First-principles data

When the germanium vacancy in tetragonal Cd2GeSiAs4 (I-4) (at the allowed chemical potentials that minimize its formation energy) is calculated with r2SCAN+rVV10 with HSE06 band edges (remark: further charges may be stable), the formation energy with Fermi level in mid gap is 1.88 eV.

We ran r2SCAN+rVV10 on monoclinic C8H7KS2 (P21/c) and found that its exfoliation energy is 13.0 meV/Å², its exfoliation energy is 15 meV/atom, its layer ionisation energy is 4.96 eV and its layer electron affinity is 2.96 eV.

We ran r²SCAN on a dilute Rh impurity in cubic W (Pm-3n) (remark: it replaces W) and found that its heat of solution from its element is 0.00 eV, its change of volume is -3.0 Å³ per solute atom and its strongest binding with a neighbouring vacancy is 0.34 eV.

We ran r²SCAN on a dilute La impurity in epsilon-Ag3Sn (Pmmn) (remark: it replaces Ag; with a chemical potential of 0.0 eV for the replaced atom) and found that its heat of solution from its element is -0.66 eV.

When a (100) slab of B2 ScRh (top layer a half layer of Sc, then Rh) is calculated with r²SCAN, the surface energy is 2.25 J/m².

We ran r²SCAN on a (100) slab of orthorhombic SrNb8O14 (Pbam) (top layer 3 O (out of 4 O), then O (out of 4 O), 4 Nb, SrO6, 4 Nb, 4 O and 4 O) and found that its computed gap at face is 0.00 eV.

When platinum interstitial migration in rhombohedral LaAlO3 (doubly positive) is calculated with HSE06, the migration barrier (in all three dimensions) is 3.93 eV.

When a (010) slab of orthorhombic Cs2MnV2O6Br2 (Cmm2) (top layer O, then Cs, from the bulk band edges) is calculated with r2SCAN+U, the electron affinity is 2.93 eV.

When a (110) slab of orthorhombic Na3AlP2 (Ibam) (top layer a half layer of Na, then Na) is calculated with r²SCAN, the outer atoms move out from slab middle (Na) is -0.34 Å.

When S vacancy in CsDyS4 (P4/nbm) (in the growth that favours it most) is calculated with r2SCAN+rVV10 with HSE06 band edges, the formation energy with Fermi level at valence band top (charge 0) is 1.23 eV, the formation energy with Fermi level at valence band top (charge -1) is 2.77 eV and the formation energy with Fermi level at valence band top (charge -2) is 4.35 eV.

We ran r²SCAN on one platinum and one tin atom with their lattice sites swapped in fluorite-type PtSn2 (charge: 0) and found that its energy to exchange two nearby atoms is 2.05 eV.

When Sb2Se3 (Pnma) is measured, the electron affinity is 4.15 eV. We ran HSE06 on the (100) surface of Sb2Se3 (C2/m) (ending in Se over Sb, from the bulk band edges) and found that its electron affinity is 4.47 eV.